Within r2SCAN+rVV10, an unsupported (011) nanosheet comprising 8 cationic layers of orthorhombic Pca21-Hf0.5Zr0.5O2 ([001] polar axis, Hf and Zr on alternating atomic planes, coverage per 37 Å² of 2 OH⁻ (positive face) and 2 H⁺ (negative face)) (remark: not checked against measurements; includes the effect of the field from its faces' net charge; it may have no barrier to the lower form; only metastable) is found to have a relative energy (vs. this slab's lowest-energy structure found) of 17 meV per cation.

Within r2SCAN+rVV10, an unsupported 5-cation-layer ZrO2 (100) slab cleaved from the antipolar Pbca phase (orientation given in the axes of a 10.1 × 5.3 × 5.1 Å cell, both faces clean) (remark: not checked against measurements; it may have no barrier to the lower form; only metastable) is found to have a relative energy (vs. this slab's lowest-energy structure found) of 145 meV per cation.

a free-standing (110) film of 3 cation layers cut from rock salt (Fm-3m) AlN (bare) was studied in r2SCAN+rVV10 (remark: not checked against measurements; unsure, as the film's gap is nearly or fully closed in r2SCAN+rVV10; it may have no barrier to the lower form; only metastable), where its relative energy (vs. this slab's lowest-energy structure found) equals 306 meV per cation.